Calculated properties

* SiH2Cl2/C54-TiSi2(111) (Si termination, Br precoverage 8.8 nm⁻²), lateral cell area: 1.36 nm²: r²SCAN+rVV10//rev-vdW-DF2 (remark: the same calculation in rev-vdW-DF2 missed its lab check on clean surfaces; the surface itself rearranges; the layer rearranges into a lower form than its reference; an adsorbed state may be short-lived; the search may have missed a lower arrangement of the layer; may include a further rebuilding of the surface; the layer is metastable; it binds differently on the clean surface) change in adsorption energy from the clean surface (positive if weaker) 0.15 eV
* SiH2_ads on tungsten (110): r²SCAN+rVV10//rev-vdW-DF2 (remark: the same calculation in rev-vdW-DF2 missed its lab check) formation energy (against SiH4(g) and H2(g)) -2.27 eV
* 4H-SiC(0001) with bilayer steps and an adsorbed H layer, reaction H* + H* → H2(g) (recombinative desorption) at an atom of a step's edge and the lower terrace's nearest (C-H and Si-H), lateral cell area of 2.62 nm²: transition-state theory on HSE06-D3(BJ)//r²SCAN+rVV10 (remark: r2SCAN+rVV10 missed its lab check on barriers) log10 of the rate constant of crossing the barrier in s⁻¹ (1100 °C) 0.6, log10 of the rate constant of crossing the barrier in s⁻¹ (1350 °C) 2.9, log10 of the rate constant of crossing the barrier in s⁻¹ (1600 °C) 4.5
* orthorhombic Si2N2O (Cmc2_1), boron incorporated on the silicon sublattice next to a vacant nitrogen site, charge -1, spin 1/2, about C1 symmetry, nucleus: Si with 1 O at 1.64 Å and 3 N at 1.71 to 1.75 Å, 4.84 Å from the atom with the most spin: PBEsol on HSE06 geometries (remark: this charge is never the stable one; the isotropic part lacks core polarization) isotropic ²⁹Si hyperfine coupling a -26.6 MHz, axial ²⁹Si hyperfine coupling b (A∥ = a + 2b) -1.67 MHz
* carbon in place of silicon close to where SiO2 meets the polar surfaces of the 4H polytype of SiC, interface 2: SiO2 on C-face 4H-SiC(000-1), depth in SiC: 3.8 Å, nearest neighbors of site: 4 C: HSE06 (remark: one site in one model; its depth differs with its charge; this method missed its lab check) isotropic C-13 hyperfine coupling of the atom with the most spin (charge state +1) 80.0 MHz
* a free-standing (100) film of 8 cation layers cut from rock salt (Fm-3m) ZnO, bare: r²SCAN+rVV10 (remark: not checked against measurements) effective coordination number in cation layer 1 (counted from the surface, mean of both faces) 5.0, effective coordination number in cation layer 2 (counted from the surface, mean of both faces) 6.0, effective coordination number in cation layer 3 (counted from the surface, mean of both faces) 6.0, effective coordination number in cation layer 4 (counted from the surface, mean of both faces) 6.0
* amorphous oxide with a metal composition of In:Ga:Zn = 1:1:2, O atom (neighbours Ga at 1.88 Å (which has 4 O), Zn at 1.88 Å (3 O), Zn at 2.02 Å (4 O); 3.17 Å from the defect) at an O vacancy (charge +1; the missing O was bonded to 3 In and 1 Zn; nearest metals In at 2.0 Å, Zn at 2.0 Å, In at 2.4 Å, In at 2.8 Å and Zn at 3.7 Å): LAK on r²SCAN geometries (remark: a learned potential made the glass; this form is never the stable one in HSE06) net s spin on the atom (in its PAW sphere) 0.006 electrons, net p spin on the atom (in its PAW sphere) 0.052 electrons
* PtBr + Br⁺ + 2e⁻ channel in the electron ionization of gas-phase PtBr2: ωB97M-V//ωB97X-D3(BJ) (remark: not checked against measurements) thermochemical threshold energy at 0 K 14.46 eV
* bare Ru(0001) slab, reaction phenol → C6H5O* + H* (by C-H scission), slab cell with a surface area of 1.01 nm²: r²SCAN+rVV10 (remark: this method missed its lab check on barriers) activation barrier (from the adsorbed state) 0.87 eV, transition-state energy (relative to the separated reactants) -2.06 eV
* gas-phase reaction TiCl4(NCMe) → TiCl4 + MeCN, NCMe: acetonitrile: CCSD(T)//PBE0-D3(BJ) (remark: not checked against measurements) bond dissociation enthalpy at 298 K 34.1 kJ/mol
* gaseous MgCl(OiPr), name: chloro(isopropoxo)magnesium: B2GP-PLYP-D3(BJ)//ωB97X-D3(BJ) (remark: not checked against measurements) vertical ionization energy 9.78 eV, adiabatic ionization energy 9.20 eV, vertical electron affinity 0.18 eV, adiabatic electron affinity 0.72 eV, anion vertical detachment energy 1.60 eV
* amorphous Si3N4 (NH2: 4.3 nm⁻², NH: 4.3 nm⁻²), Hf atom (bonded to 4 N, and to N of the surface) of intact adsorbed Hf(NMe2)4, surface coverage 0.86 nm⁻²: PBEsol ΔSCF on r²SCAN+rVV10 geometries (remark: not checked against measurements; one small patch, and a learned potential made the glass; the surface is metastable, as it has a lower form; a bond of the surface opens; less sure for a transition metal in a compound) core-level Hf 4f7/2 binding-energy shift (relative to Hf bonded to 4 N in gaseous Hf(NMe2)4) -0.19 eV